First-principles data

## BaPbNb2O6 (Fm-3m), neutral Ba interstitial, 30-atom cell
DFT-PBE results
density of states within about 0.4 eV of the Fermi level: 0.328 states/eV per atom